Relaxed structures from a DFT study of Sb on Al's site at the 1/2⟨110⟩ 60° dislocation in Al (Fm-3m)

They can include metastable forms and reference structures, such as a clean host or a free molecule. Learned potentials proposed many of the starting structures, and made any amorphous part.

The defect in the dipole's cell (Al629Sb), relaxed in PBEsol with the first 426 atoms held:
630
Lattice="43.3893 0 -0.7098 1.2841 27.7781 0.7352 0 0 8.5178" pbc="T T T"
Al 42.283 10.453 -0.291
Al 39.009 12.646 -0.262
Al 24.313 5.518 -0.17
Al 40.767 8.048 -0.192
Al 37.442 10.248 -0.186
Al 34.174 12.468 -0.155
Al 36.067 0.99 -0.058
Al 32.639 3.179 -0.118
Al 37.671 3.33 -0.068
Al 29.294 5.449 -0.14
Al 34.268 5.519 -0.109
Al 39.254 5.678 -0.104
Al 26.018 7.792 -0.125
Al 30.944 7.769 -0.119
Al 21.109 7.94 -0.125
Al 35.867 7.873 -0.133
Al 27.684 10.086 -0.096
Al 32.569 10.109 -0.125
Al 22.811 10.21 -0.08
Al 41.154 1.187 -0.003
Al 42.734 3.523 -0.03
Al 2.209 8.272 0.344
Al 3.698 10.674 0.251
Al 0.896 5.864 0.652
Al 2.873 1.386 0.794
Al 4.491 3.717 0.83
Al 39.265 24.295 0.781
Al 44.328 24.488 0.819
Al 40.845 26.63 0.753
Al 41.233 19.77 0.943
Al 42.745 22.14 0.854
Al 8.019 1.49 0.991
Al 42.991 15.171 1.014
Al 39.718 17.365 1.043
Al 13.153 1.408 1.09
Al 9.747 3.768 1.118
Al 6.125 5.994 1.135
Al 41.42 12.756 1.096
Al 38.171 14.949 1.142
Al 14.944 3.61 1.175
Al 21.814 5.596 1.242
Al 43.195 8.152 1.166
Al 39.868 10.345 1.187
Al 36.594 12.546 1.214
Al 35.153 3.246 1.332
Al 26.805 5.466 1.262
Al 31.78 5.468 1.298
Al 36.758 5.592 1.316
Al 16.768 5.804 1.251
Al 41.759 5.77 1.322
Al 11.492 6.012 1.274
Al 28.48 7.762 1.299
Al 33.406 7.808 1.298
Al 23.559 7.853 1.292
Al 18.676 8.045 1.302
Al 38.322 7.954 1.264
Al 13.914 8.303 1.338
Al 25.244 10.131 1.331
Al 30.127 10.079 1.312
Al 35.008 10.167 1.269
Al 38.609 1.086 1.392
Al 40.196 3.424 1.367
Al 9.278 8.399 1.398
Al 20.391 10.314 1.353
Al 15.6 10.571 1.396
Al 17.28 12.84 1.433
Al 10.841 10.766 1.463
Al 12.485 13.056 1.479
Al 14.131 15.335 1.505
Al 9.285 15.421 1.545
Al 15.8 17.611 1.541
Al 2.543 26.828 1.519
Al 4.59 8.361 1.597
Al 6.091 10.733 1.584
Al 7.673 13.087 1.55
Al 4.438 15.35 1.617
Al 1.169 17.57 1.647
Al 6.042 17.709 1.586
Al 10.927 17.733 1.557
Al 2.744 19.945 1.594
Al 12.593 20.028 1.586
Al 7.667 20.05 1.58
Al 4.342 22.299 1.57
Al 14.298 22.302 1.631
Al 9.317 22.37 1.6
Al 5.97 24.639 1.578
Al 7.621 26.969 1.622
Al 2.851 12.971 1.67
Al 16.026 24.549 1.694
Al 10.992 24.67 1.651
Al 12.698 26.944 1.728
Al 1.298 10.569 1.763
Al 1.9 3.621 2.147
Al 38.295 26.529 2.14
Al 0.314 1.288 2.159
Al 3.465 5.945 2.217
Al 41.802 24.394 2.223
Al 43.389 26.731 2.198
Al 5.437 1.463 2.298
Al 43.678 19.864 2.326
Al 40.24 22.048 2.268
Al 7.12 3.751 2.441
Al 43.83 12.869 2.449
Al 42.132 17.473 2.403
Al 38.805 19.665 2.425
Al 15.714 1.298 2.523
Al 10.59 1.477 2.476
Al 42.283 10.453 2.548
Al 40.58 15.061 2.495
Al 17.508 3.488 2.596
Al 12.357 3.721 2.583
Al 40.767 8.048 2.648
Al 39.009 12.646 2.577
Al 32.639 3.179 2.722
Al 29.294 5.449 2.7
Al 24.312 5.518 2.669
Al 34.268 5.519 2.73
Al 19.304 5.694 2.663
Al 39.254 5.678 2.736
Al 14.176 5.92 2.684
Al 8.78 6.023 2.666
Al 26.018 7.792 2.714
Al 30.943 7.769 2.72
Al 21.109 7.94 2.714
Al 35.867 7.873 2.706
Al 16.274 8.166 2.736
Al 27.684 10.086 2.743
Al 32.569 10.109 2.714
Al 37.442 10.248 2.653
Al 34.174 12.468 2.684
Al 36.067 0.99 2.781
Al 41.154 1.187 2.837
Al 37.671 3.33 2.771
Al 42.734 3.523 2.809
Al 11.592 8.408 2.785
Al 22.811 10.21 2.76
Al 17.988 10.436 2.791
Al 13.221 10.698 2.846
Al 19.672 12.708 2.832
Al 6.946 8.365 2.88
Al 8.466 10.761 2.934
Al 14.886 12.964 2.875
Al 10.078 13.096 2.929
Al 16.541 15.235 2.907
Al 11.711 15.399 2.942
Al 5.264 13.044 3.023
Al 6.861 15.402 2.995
Al 3.602 17.651 3.031
Al 8.484 17.739 2.988
Al 13.367 17.689 2.969
Al 5.204 20.01 3.003
Al 15.051 19.967 3.008
Al 10.131 20.057 3.002
Al 1.852 22.226 2.984
Al 6.83 22.35 3.002
Al 11.806 22.353 3.037
Al 3.457 24.572 2.968
Al 8.481 24.676 3.034
Al 5.082 26.911 2.983
Al 3.698 10.674 3.091
Al 2.017 15.271 3.087
Al 13.506 24.626 3.097
Al 10.161 26.978 3.105
Al 2.209 8.272 3.184
Al 15.237 26.868 3.173
Al 0.896 5.864 3.491
Al 2.873 1.386 3.633
Al 39.265 24.295 3.62
Al 40.845 26.63 3.592
Al 4.491 3.717 3.669
Al 42.745 22.14 3.694
Al 44.328 24.488 3.658
Al 8.019 1.49 3.83
Al 41.233 19.77 3.782
Al 13.153 1.408 3.929
Al 41.42 12.756 3.935
Al 42.991 15.171 3.853
Al 39.718 17.365 3.882
Al 14.944 3.61 4.014
Al 9.747 3.768 3.958
Al 6.125 5.994 3.974
Al 43.195 8.152 4.005
Al 39.868 10.345 4.027
Al 38.171 14.949 3.981
Al 26.805 5.466 4.102
Al 31.78 5.468 4.137
Al 21.814 5.596 4.082
Al 16.768 5.804 4.09
Al 11.492 6.012 4.114
Al 28.48 7.762 4.138
Al 33.406 7.808 4.137
Al 23.559 7.853 4.131
Al 18.676 8.045 4.142
Al 38.322 7.954 4.104
Al 35.008 10.167 4.108
Al 36.594 12.546 4.053
Al 38.609 1.086 4.231
Al 35.153 3.246 4.171
Al 40.196 3.424 4.206
Al 36.758 5.592 4.155
Al 41.759 5.77 4.161
Al 13.914 8.303 4.177
Al 9.278 8.399 4.238
Al 25.244 10.131 4.17
Al 30.127 10.079 4.152
Al 20.391 10.314 4.192
Al 15.6 10.571 4.235
Al 10.841 10.766 4.302
Al 17.28 12.84 4.272
Al 12.485 13.056 4.318
Al 14.131 15.335 4.344
Al 4.59 8.361 4.436
Al 6.091 10.733 4.423
Al 7.673 13.087 4.389
Al 9.285 15.421 4.384
Al 15.8 17.611 4.38
Al 6.042 17.709 4.425
Al 10.927 17.733 4.397
Al 2.744 19.945 4.433
Al 12.593 20.028 4.425
Al 7.667 20.05 4.419
Al 4.342 22.299 4.409
Al 9.317 22.37 4.44
Al 5.97 24.639 4.417
Al 2.543 26.828 4.358
Al 2.851 12.971 4.509
Al 4.438 15.35 4.456
Al 1.169 17.57 4.487
Al 14.298 22.302 4.47
Al 16.026 24.549 4.533
Al 10.992 24.67 4.49
Al 7.621 26.969 4.461
Al 1.298 10.569 4.602
Al 12.698 26.944 4.567
Al 0.314 1.288 4.998
Al 1.9 3.621 4.986
Al 38.295 26.529 4.98
Al 43.389 26.731 5.037
Al 5.437 1.463 5.137
Al 3.465 5.945 5.056
Al 40.24 22.048 5.107
Al 41.802 24.394 5.062
Al 42.132 17.473 5.243
Al 43.678 19.864 5.165
Al 10.59 1.477 5.316
Al 7.12 3.751 5.281
Al 43.83 12.869 5.289
Al 40.58 15.061 5.334
Al 38.805 19.665 5.265
Al 15.714 1.298 5.362
Al 17.508 3.488 5.436
Al 12.357 3.721 5.422
Al 42.283 10.453 5.387
Al 39.009 12.646 5.417
Al 29.294 5.449 5.539
Al 24.312 5.518 5.508
Al 19.304 5.694 5.502
Al 14.176 5.92 5.523
Al 8.78 6.023 5.506
Al 35.867 7.873 5.545
Al 40.767 8.048 5.487
Al 37.442 10.248 5.493
Al 34.174 12.468 5.523
Al 36.067 0.99 5.62
Al 32.639 3.179 5.561
Al 37.671 3.33 5.61
Al 42.734 3.523 5.648
Al 34.268 5.519 5.57
Al 39.254 5.678 5.575
Al 26.018 7.792 5.553
Al 30.944 7.769 5.56
Al 21.109 7.94 5.553
Al 16.274 8.166 5.576
Al 11.592 8.408 5.624
Al 27.684 10.086 5.582
Al 32.569 10.109 5.554
Al 22.811 10.21 5.599
Al 17.988 10.436 5.63
Al 41.154 1.187 5.676
Al 6.946 8.365 5.72
Al 13.221 10.698 5.685
Al 19.672 12.708 5.671
Al 14.886 12.964 5.714
Al 16.541 15.235 5.746
Al 8.466 10.761 5.773
Al 10.078 13.096 5.768
Al 6.861 15.402 5.835
Al 11.711 15.399 5.781
Al 8.484 17.739 5.827
Al 13.367 17.689 5.809
Al 5.204 20.01 5.842
Al 15.051 19.967 5.847
Al 10.131 20.057 5.841
Al 1.852 22.226 5.823
Al 6.83 22.35 5.841
Al 3.457 24.572 5.807
Al 5.082 26.911 5.823
Al 3.698 10.674 5.93
Al 5.264 13.044 5.863
Al 2.017 15.271 5.926
Al 3.602 17.651 5.871
Al 11.806 22.353 5.877
Al 13.506 24.626 5.936
Al 8.481 24.676 5.873
Al 10.161 26.978 5.945
Al 2.209 8.272 6.023
Al 15.237 26.868 6.012
Al 0.896 5.864 6.33
Al 40.845 26.63 6.432
Al 2.873 1.386 6.472
Al 4.491 3.717 6.508
Al 42.745 22.14 6.533
Al 39.265 24.295 6.459
Al 44.328 24.488 6.497
Al 41.233 19.77 6.622
Al 8.019 1.49 6.669
Al 42.991 15.171 6.692
Al 39.718 17.365 6.722
Al 13.153 1.408 6.769
Al 9.747 3.768 6.797
Al 6.125 5.994 6.814
Al 43.195 8.152 6.845
Al 41.42 12.756 6.775
Al 38.171 14.949 6.82
Al 14.944 3.61 6.853
Al 26.805 5.466 6.941
Al 21.814 5.596 6.921
Al 16.768 5.804 6.929
Al 38.322 7.954 6.943
Al 35.008 10.167 6.948
Al 39.868 10.345 6.866
Al 36.594 12.546 6.893
Al 35.153 3.246 7.01
Al 40.196 3.424 7.046
Al 31.78 5.468 6.976
Al 36.758 5.592 6.995
Al 41.759 5.77 7
Al 11.493 6.012 6.953
Al 28.48 7.762 6.977
Al 33.406 7.808 6.976
Al 23.559 7.853 6.971
Al 18.676 8.045 6.981
Al 13.914 8.303 7.016
Al 25.244 10.131 7.01
Al 30.127 10.079 6.991
Al 20.391 10.314 7.032
Al 38.609 1.086 7.071
Al 9.278 8.399 7.077
Al 15.6 10.571 7.074
Al 10.841 10.766 7.142
Al 17.28 12.84 7.112
Al 7.673 13.087 7.228
Al 12.485 13.056 7.157
Al 14.131 15.335 7.183
Al 9.285 15.421 7.223
Al 15.8 17.611 7.219
Al 10.927 17.733 7.236
Al 4.342 22.299 7.248
Al 2.543 26.828 7.197
Al 4.59 8.361 7.275
Al 6.091 10.733 7.262
Al 2.851 12.971 7.348
Al 4.438 15.35 7.295
Al 1.169 17.57 7.326
Al 6.042 17.709 7.265
Al 2.744 19.945 7.273
Al 12.593 20.028 7.264
Al 7.667 20.05 7.258
Al 14.298 22.302 7.31
Al 9.317 22.37 7.279
Al 5.97 24.639 7.256
Al 10.992 24.67 7.33
Al 7.621 26.969 7.301
Al 1.298 10.569 7.442
Al 16.026 24.549 7.372
Al 12.698 26.944 7.406
Al 0.314 1.288 7.838
Al 1.9 3.621 7.826
Al 38.295 26.529 7.819
Al 3.465 5.945 7.895
Al 40.24 22.048 7.947
Al 41.802 24.394 7.901
Al 43.389 26.731 7.876
Al 5.437 1.463 7.977
Al 43.678 19.864 8.005
Al 7.12 3.751 8.12
Al 43.83 12.869 8.128
Al 42.132 17.473 8.082
Al 38.805 19.665 8.104
Al 15.714 1.298 8.202
Al 10.59 1.477 8.155
Al 40.58 15.061 8.174
Al 17.508 3.488 8.275
Al 12.357 3.721 8.262
Al 19.304 5.694 8.341
Al 8.78 6.023 8.345
Al 14.176 5.92 8.362
Al 16.274 8.166 8.415
Al 11.592 8.408 8.464
Al 17.988 10.436 8.47
Al 13.221 10.698 8.524
Al 19.672 12.708 8.511
Al 6.946 8.365 8.559
Al 8.466 10.761 8.613
Al 14.886 12.964 8.553
Al 10.078 13.096 8.607
Al 16.541 15.235 8.586
Al 11.711 15.399 8.621
Al 13.367 17.689 8.648
Al 3.457 24.572 8.647
Al 5.264 13.044 8.702
Al 6.861 15.402 8.674
Al 3.602 17.651 8.71
Al 8.484 17.739 8.667
Al 5.204 20.01 8.681
Al 15.051 19.967 8.687
Al 10.131 20.057 8.68
Al 1.852 22.226 8.663
Al 6.83 22.35 8.681
Al 11.806 22.353 8.716
Al 8.481 24.676 8.713
Al 5.082 26.911 8.662
Al 2.017 15.271 8.766
Al 13.506 24.626 8.776
Al 10.161 26.978 8.784
Al 15.237 26.868 8.852
Al 25.917 0.869 -0.253
Al 20.821 1.066 -0.301
Al 27.62 3.147 -0.183
Al 22.583 3.277 -0.23
Al 31.005 0.866 -0.148
Al 29.327 12.391 -0.085
Al 30.94 14.727 -0.094
Al 24.477 12.479 -0.045
Al 26.123 14.742 -0.021
Sb 27.199 21.876 0.202
Al 23.644 24.217 0.293
Al 32.588 21.82 0.398
Al 29.049 24.108 0.387
Al 25.446 26.433 0.382
Al 30.651 26.362 0.504
Al 34.164 24.118 0.656
Al 35.749 26.441 0.675
Al 37.722 21.954 0.82
Al 23.368 0.965 1.133
Al 18.269 1.18 1.109
Al 36.402 19.549 1.106
Al 28.454 0.838 1.215
Al 25.108 3.193 1.209
Al 20.051 3.377 1.18
Al 34.915 17.141 1.203
Al 33.537 0.914 1.324
Al 30.129 3.144 1.273
Al 31.752 12.415 1.304
Al 33.35 14.771 1.273
Al 26.9 12.414 1.357
Al 22.067 12.581 1.393
Al 28.537 14.703 1.368
Al 23.717 14.844 1.423
Al 30.142 17.048 1.359
Al 25.375 17.083 1.449
Al 31.676 19.426 1.393
Al 18.938 15.111 1.468
Al 20.621 17.381 1.506
Al 27.015 19.313 1.508
Al 22.328 19.649 1.56
Al 17.499 19.879 1.586
Al 24.322 21.9 1.629
Al 19.287 22.128 1.64
Al 30.011 21.8 1.68
Al 21.087 24.339 1.706
Al 26.191 24.162 1.783
Al 28.03 26.332 1.842
Al 22.886 26.534 1.782
Al 17.78 26.764 1.766
Al 31.574 24.093 1.921
Al 33.199 26.375 2.028
Al 35.165 21.874 2.118
Al 36.717 24.199 2.164
Al 20.819 1.069 2.537
Al 37.314 17.248 2.533
Al 25.918 0.871 2.588
Al 22.582 3.278 2.607
Al 35.762 14.845 2.628
Al 30.989 0.85 2.693
Al 27.62 3.148 2.659
Al 30.941 14.728 2.747
Al 32.521 17.077 2.708
Al 34.02 19.453 2.684
Al 29.328 12.39 2.755
Al 24.478 12.479 2.795
Al 26.124 14.749 2.82
Al 27.771 17.016 2.835
Al 21.329 14.981 2.866
Al 23.008 17.252 2.9
Al 18.218 17.506 2.946
Al 29.325 19.434 2.874
Al 24.706 19.529 2.948
Al 19.931 19.774 2.996
Al 27.043 21.806 3.097
Al 21.805 22.018 3.053
Al 16.788 22.224 3.058
Al 23.629 24.228 3.14
Al 18.547 24.452 3.121
Al 32.527 21.826 3.241
Al 28.851 24.03 3.203
Al 25.439 26.441 3.23
Al 20.326 26.651 3.193
Al 30.593 26.317 3.343
Al 34.136 24.106 3.501
Al 35.743 26.436 3.516
Al 37.725 21.951 3.656
Al 18.269 1.181 3.949
Al 36.404 19.544 3.943
Al 23.363 0.972 3.97
Al 25.107 3.193 4.049
Al 20.052 3.376 4.019
Al 34.915 17.141 4.04
Al 28.45 0.83 4.052
Al 30.128 3.142 4.112
Al 31.752 12.415 4.144
Al 33.35 14.77 4.112
Al 33.527 0.908 4.162
Al 26.901 12.412 4.196
Al 22.068 12.583 4.232
Al 28.538 14.703 4.207
Al 30.142 17.058 4.196
Al 31.656 19.443 4.24
Al 23.719 14.85 4.262
Al 18.938 15.112 4.307
Al 25.381 17.112 4.285
Al 20.619 17.383 4.345
Al 27.027 19.364 4.329
Al 22.337 19.654 4.398
Al 17.497 19.878 4.424
Al 29.817 21.794 4.498
Al 24.376 21.91 4.457
Al 19.283 22.126 4.477
Al 21.076 24.34 4.545
Al 26.218 24.116 4.58
Al 22.874 26.539 4.621
Al 17.78 26.765 4.606
Al 28.019 26.324 4.688
Al 31.485 24.049 4.755
Al 33.172 26.353 4.864
Al 35.185 21.868 4.954
Al 36.728 24.2 4.999
Al 25.917 0.871 5.428
Al 20.818 1.067 5.378
Al 22.583 3.277 5.449
Al 37.314 17.248 5.372
Al 30.986 0.845 5.53
Al 27.619 3.148 5.495
Al 35.763 14.845 5.467
Al 32.52 17.076 5.544
Al 34.024 19.446 5.515
Al 29.329 12.39 5.593
Al 24.478 12.481 5.633
Al 30.941 14.728 5.584
Al 26.124 14.753 5.655
Al 21.33 14.98 5.704
Al 27.771 17.024 5.665
Al 23.007 17.251 5.737
Al 29.327 19.428 5.737
Al 18.218 17.505 5.785
Al 24.705 19.526 5.794
Al 19.93 19.773 5.833
Al 27.027 21.764 5.817
Al 21.803 22.017 5.886
Al 16.788 22.224 5.897
Al 23.628 24.226 5.963
Al 18.547 24.452 5.962
Al 25.432 26.451 6.048
Al 20.326 26.651 6.034
Al 32.568 21.825 6.061
Al 28.832 24.006 6.069
Al 30.583 26.304 6.183
Al 34.169 24.112 6.33
Al 35.751 26.44 6.351
Al 37.728 21.952 6.496
Al 23.367 0.966 6.813
Al 18.27 1.18 6.79
Al 36.404 19.545 6.782
Al 28.448 0.834 6.889
Al 30.127 3.141 6.949
Al 25.107 3.193 6.888
Al 20.051 3.377 6.859
Al 34.915 17.139 6.878
Al 33.537 0.916 6.999
Al 26.901 12.415 7.035
Al 31.751 12.415 6.982
Al 28.537 14.707 7.044
Al 33.35 14.77 6.951
Al 30.142 17.05 7.036
Al 22.067 12.581 7.07
Al 23.717 14.845 7.101
Al 18.938 15.111 7.145
Al 25.376 17.089 7.122
Al 31.68 19.425 7.068
Al 20.619 17.381 7.185
Al 27.018 19.317 7.159
Al 22.327 19.649 7.234
Al 17.499 19.879 7.263
Al 30.02 21.793 7.331
Al 24.313 21.889 7.29
Al 19.287 22.128 7.315
Al 26.158 24.166 7.369
Al 21.088 24.338 7.385
Al 17.78 26.765 7.446
Al 28.016 26.318 7.53
Al 22.886 26.533 7.462
Al 31.597 24.085 7.589
Al 33.208 26.375 7.697
Al 35.186 21.869 7.795
Al 36.725 24.2 7.839
Al 37.314 17.249 8.211
Al 35.762 14.846 8.307
Al 32.523 17.071 8.385
Al 34.029 19.443 8.355
Al 21.327 14.977 8.544
Al 27.768 17.01 8.509
Al 23.005 17.244 8.578
Al 18.218 17.504 8.625
Al 29.345 19.403 8.56
Al 24.686 19.492 8.631
Al 19.926 19.771 8.674
Al 21.787 22.014 8.729
Al 16.79 22.224 8.736
Al 18.549 24.451 8.8
Al 20.33 26.649 8.872
